Simulation summary

F-terminated m-ZrO2(-111) (18.0 F nm⁻²), reaction Zr(hfac)* + F* + Hhfac(g) → Zr(hfac)2* + HF(g) at a top Zr atom (originally bonded to 6 F; already out on the surface, 6.4 Å from its lattice site), with surface reconstruction, 1.33 nm² surface cell | ωB97M-V//r2SCAN+rVV10 (remark: not checked against measurements; crowded by its periodic images; the last uptake includes an O atom's return to its site; the surface has many rebuilt forms, and lower ones may exist; the surface is metastable, as it has a lower form) | ligand-uptake reaction energy: -0.79 eV